1. one HF molecule + free-standing holey graphene (ten-atom vacancy of two fused rings, 8 rim atoms each decorated with a single H): RPBE-D3(0) on r2SCAN+rVV10 geometries (remark: r2SCAN+rVV10 missed its lab check on the few such cases measured; partly strain, at r2SCAN+rVV10's lattice constant) ΔE‡ for passage through the sheet from the physisorption well 0.256 eV
2. atomic helium (one atom) on free-standing single-layer graphene with one V_C defect: r2SCAN+rVV10 (remark: r2SCAN+rVV10 missed its lab check on the few such cases measured; assumes that the spin changes freely) ΔE‡ for passage through the sheet from the physisorption well 3.57 eV